Computed values

[r2SCAN+rVV10] Bi4As3 [R-3m]: plasma frequency = 7.19 eV, Fermi-surface rms average of v_F = 11.1 ×10⁵ m/s, figure of merit ρ_0λ = 11.2 ×10⁻¹⁶ Ω m², plasma frequency along the direction where it is lowest = 6.83 eV, plasma frequency along the direction where it is highest = 7.88 eV, resistivity–mean free path product along the best axis = 9.42 ×10⁻¹⁶ Ω m²
[r2SCAN+rVV10] YHfSb [P4/nmm]: ΔH_f = -0.87 eV per atom
[HSE06] In₂GaBr₃ [Immm]: theoretical bandgap energy = 1.56 eV
[r²SCAN] Mg₂Au₆Sn [C2/m]: ΔH_f = -0.32 eV per atom